rev-vdW-DF2 run on BiAgOCl2 (Cmcm), 2D sheet, 2L (remark: doubtful: the cells may differ in a second way, such as a distortion that only some of them made, so their differences needn't come from the stated change) finished: hole mass (harmonic mean over directions) = 2.093 m_e
PBE+D3(BJ) run on 2H-WSSe finished: hole mass (harmonic mean over directions) = 0.707 m_e
PBEsol run on ordered CdAs1.5P0.5 (C2) (remark: doubtful) finished: hole mass (harmonic mean over directions) = 0.181 m_e
PW91 run on KNaI2 (R-3m) finished: hole mass (harmonic mean over directions) = 0.921 m_e
PBE run on YInAlGaO6 (R3) finished: hole mass (harmonic mean over directions) = 1.876 m_e
r2SCAN run on InAl2Ga3N6 (P31m) finished: hole mass (harmonic mean over directions) = 0.529 m_e, shear modulus (Hill average) = 107.7 GPa, Young's modulus (Hill average) = 272.0 GPa, highest zone-centre vibration of the computed cell = 748.5 cm⁻¹, energy of mixing from GaAlN2 and GaInN2 in the P3m1 structure = -24.03 meV/atom, Poisson's ratio (Hill average) = 0.263
rev-vdW-DF2 run on Ge2SSe (Pmc21), sheet, 2 layers finished: hole mass (harmonic mean over directions) = 0.436 m_e
PBEsol run on Bi2O2IBr (Pmn21) finished: hole mass (harmonic mean over directions) = 1.494 m_e, shear modulus (Hill average) = 16.97 GPa, Young's modulus (Hill average) = 43.60 GPa, highest zone-centre vibration of the computed cell = 476.5 cm⁻¹, energy of mixing from BiOBr and BiOI in the Pnma structure = 11.67 meV/atom, Poisson's ratio (Hill average) = 0.285
r2SCAN+D3(BJ) run on LuOBiS2 (P4/nmm), 2D sheet, 2L finished: hole mass (harmonic mean over directions) = 0.087 m_e
LAK run on α-SnSe (Pnma), sheet, 3 layers (remark: doubtful) finished: hole mass (harmonic mean over directions) = 0.270 m_e
PBE run on ZnMgCd2S3Te (Pm) finished: hole mass (harmonic mean over directions) = 0.322 m_e
r2SCAN run on B2NP (R3m) finished: hole mass (harmonic mean over directions) = 0.282 m_e
r2SCAN+D3(BJ) run on AlGaIn3Sb5 (Pm) (remark: doubtful: the gap is so narrow that the bands may be inverted) finished: hole mass (harmonic mean over directions) = 0.053 m_e
PBEsol run on RuScBiTiO6 (R3) (remark: doubtful) finished: hole mass (harmonic mean over directions) = 4.828 m_e
LDA run on ZrGe2Si3N8 (Pm) finished: hole mass (harmonic mean over directions) = 1.170 m_e
optB88-vdW run on ZnCaSrN2 (Cmcm) (remark: doubtful) finished: hole mass (harmonic mean over directions) = 0.834 m_e
PBEsol+D3(BJ) run on As2S3 (P-1) finished: hole mass (harmonic mean over directions) = 1.163 m_e
PBE+D3(BJ) run on GaS (R-3m), 2D sheet, 2L finished: hole mass (harmonic mean over directions) = 4.126 m_e
PBE run on Cs2ZnCdCl3Br3 (P3m1) (remark: doubtful) finished: hole mass (harmonic mean over directions) = 1.059 m_e
PBEsol run on Ti2Pt2GeSi (R3m) finished: hole mass (harmonic mean over directions) = 0.698 m_e, shear modulus (Hill average) = 68.83 GPa, Young's modulus (Hill average) = 182.3 GPa, elastic constant C11 = 278.8 GPa, elastic constant C12 = 127.8 GPa
LDA run on SiSSe, 2D sheet finished: hole mass (harmonic mean over directions) = 0.389 m_e
PBE+D3(BJ) run on Ge2CO2 (I-4m2) (remark: doubtful) finished: hole mass (harmonic mean over directions) = 0.663 m_e
PBE run on HfGeSi2N4O2 (P1) finished: hole mass (harmonic mean over directions) = 1.570 m_e, energy of mixing from GeSiN2O and HfSiN2O in the Cm structure = 25.16 meV/atom
r2SCAN run on SnZrGe4Si2O16 (Cm) finished: hole mass (harmonic mean over directions) = 1.483 m_e, energy of mixing from SnGe2SiO8 and ZrGe2SiO8 in the Pm structure = 4.680 meV/atom
LAK run on ordered W0.5Mo0.5O3 (Pmc21), 2D sheet, 2L finished: hole mass (harmonic mean over directions) = 1.181 m_e
PBE run on Sc2SiGeO7 (Cm) (remark: doubtful) finished: hole mass (harmonic mean over directions) = 3.088 m_e
rev-vdW-DF2 run on ordered Sn0.5Ge0.5Se (Pmc21), 2D sheet, 3L finished: hole mass (harmonic mean over directions) = 0.269 m_e
LDA run on SnZnMgGeO6 (R3) finished: hole mass (harmonic mean over directions) = 2.141 m_e
PBEsol run on SnTi2O6 (C222) (remark: doubtful) finished: hole mass (harmonic mean over directions) = 2.763 m_e
PBEsol run on InGaP2 (P3m1) finished: hole mass (harmonic mean over directions) = 0.210 m_e
PBEsol run on ordered Si0.5Ge0.5O2 (Pnc2) (remark: doubtful) finished: hole mass (harmonic mean over directions) = 0.982 m_e
r2SCAN run on 3R-MoSSe, 2D sheet, 2L finished: hole mass (harmonic mean over directions) = 1.001 m_e